Computed values

[hybrid DFT (HSE06)] α-quartz SiO2 (P3221, #154), P_Si-Mg_Si pair, net spin moment: 0 μB for charge +1, 1 μB for charge 0, metastable defect configuration for charge 0 (remark: it has rearranged away from the named sites): trap level E_t − E_v (+/0) = 1.31 eV, trap depth E_c − E_t (+/0) = 6.51 eV
[DD-r²SCAN] 2H-WSe2 (P63/mmc), N on Se's site, net spin 1 μB at charge 0 and 0 μB at charge -1: trap level E_t − E_v (0/−) = 0.37 eV, trap depth E_c − E_t (0/−) = 1.08 eV
[G0W0 from r²SCAN + r²SCAN+rVV10 relaxation energies] Ge4SeS3 (P-1, #2), P_i, alloy with an ordered atomic arrangement (remark: a lower state may be missing; a charge may not be stable; not converged with the cell's size; not checked against measurements): trap level E_t − E_v (3+/+) = 0.17 eV
[DFT (r2SCAN)] bixbyite In2O3 (Ia-3), C on O's site next to W on In's site, in its lowest form at each charge (remark: not checked against measurements): trap level E_t − E_v (3+/+) = 1.01 eV, shift per unit pressure of the (+3/+1) defect level measured from the valence band edge, E_T − E_V = -17 meV/GPa, pressure coefficient of E_C − ε(+3/+1) = 51 meV/GPa
[HSEsol] HfSiO4 (I41/amd), Al on Si's site next to B on Si's site, in its lowest form at each charge (remark: the pair may not be bound; not checked against measurements): trap level E_t − E_v (−/2−) = 1.40 eV, shift per unit pressure of the (-1/-2) defect level measured from the valence band edge, E_T − E_V = 0 meV/GPa, pressure coefficient of E_C − ε(-1/-2) = 22 meV/GPa
[hybrid DFT (HSE06)] monoclinic As2Se3 (P21/c), W on As's site, on the 4e site with 3 Se neighbours at a mean 2.43 Å (remark: a lower state may be missing; spin-orbit coupling matters here, and is left out; less sure for a partly filled d or f shell): trap level E_t − E_v (0/−) = 1.43 eV, trap depth E_c − E_t (0/−) = 0.61 eV
[DD-RSH-CAM] monoclinic HfO2 (P21/c, #14), C_O, Wyckoff position 4e, coordinated by 3 Hf and 1 O at an average distance of 2.19 Å (remark: an unsure finite-size correction): trap level E_t − E_v (6+/4+) = 3.04 eV, trap depth E_c − E_t (6+/4+) = 3.80 eV
[DD-r²SCAN] C (Fd-3m), Al on C's site next to a vacancy of C, net spin 1 μB at charge 0 and 2 μB at charge -1: trap level E_t − E_v (0/−) = 1.47 eV, trap depth E_c − E_t (0/−) = 4.11 eV
[hybrid DFT (HSE06)] α-quartz GeO2 (P3121, #152), B_Ge, net spin moment: 1 μB for charge 0, 0 μB for charge -1: trap level E_t − E_v (0/−) = 2.04 eV, trap depth E_c − E_t (0/−) = 3.55 eV
[G0W0 from r²SCAN + r²SCAN relaxation energies] zinc blende ZnS (F-43m, #216), F_S (remark: the host's gap may be too narrow; not converged with the cell's size; not checked against measurements): trap level E_t − E_v (+/−) = 2.90 eV
[G0W0 from r²SCAN + r²SCAN relaxation energies] MgZn3Se4 (P-43m, #215), P_i, alloy with an ordered atomic arrangement (remark: a lower state may be missing; the host's gap may be too narrow; not converged with the cell's size; not checked against measurements): trap level E_t − E_v (+/0) = 1.84 eV, trap level E_t − E_v (0/−) = 1.92 eV
[hybrid DFT (HSE06)] 2H-MoSe2, Rh_Mo (remark: less sure for a partly filled d or f shell): trap level E_t − E_v (+/0) = 0.41 eV, trap depth E_c − E_t (+/0) = 1.01 eV, trap level E_t − E_v (0/−) = 0.96 eV, trap depth E_c − E_t (0/−) = 0.45 eV